Within M06-SX, tetragonal In2Au4Ca (space group I4/mmm, #139) (under biaxial strain of -3% in the (100) plane, other dimensions fixed) is found to have a density of states within about 0.2 eV of the Fermi energy of 0.239 states/eV per atom.
Within PBEsol+DMFT, cubic FeCrTa2 (space group Fm-3m, #225) is found to have a calculated electronic band gap of 0.00 eV.
Mg2VO3 (space group Immm) (-1% uniaxial strain along [010]) was studied in hybrid DFT (HSE06), where its volume per atom equals 9.5 Å³/atom.
CuGaCl4 (space group P-1) was studied in HSEsol, where its calculated minimum direct band gap equals 3.499 eV.
NaCrSe2 (space group P-3m1) was studied in DFT (r2SCAN), where its ΔEf equals -1.10 eV atom⁻¹.
Ru2HfVN4 (space group R3m) was studied in DFT (r2SCAN), where its density of states within about 0.2 eV of the Fermi energy equals 0.317 states/eV per atom, its near-EF spin polarization equals 99.87 % and its largest atomic spin magnetic moment equals 1.381 Bohr magnetons.
tetragonal AuMnSc2C (space group P4/mmm, #123) was studied in DFT (PBEsol) (remark: not the ground state), where its ΔEf equals -0.55 eV atom⁻¹.
D022 VPd3 (space group I4/mmm) was studied in DFT (PBEsol) (remark: not the ground state), where its magnetic moment equals 0.09 Bohr magnetons per atom.
Within rVV10, Cu2Sn3ZnO6 (space group P4mm) is found to have a volume per atom of 15.4 Å³/atom.
orthorhombic InAlGa6SrBa (space group Imm2, #44) (-1% biaxial strain parallel to (010)) was studied in PET-MAD-S 1.6 (machine-learned potential), where its elastic strain energy equals 1.473 meV per atom and its mean in-plane stress (negative in compression) equals -1.042 GPa.
orthorhombic CrZrAs (space group Pnma, #62) (in the unit cell of ZrCrP) was studied in r2SCAN+rVV10, where its density of states within about 0.4 eV of the Fermi energy equals 0.397 states/eV per atom and its largest atomic spin magnetic moment equals 2.672 Bohr magnetons.
Within DFT (PBEsol), tetragonal Ni6PdW (space group P4/mmm, #123) is found to have a density of states within about 0.2 eV of the Fermi energy of 0.864 states/eV per atom.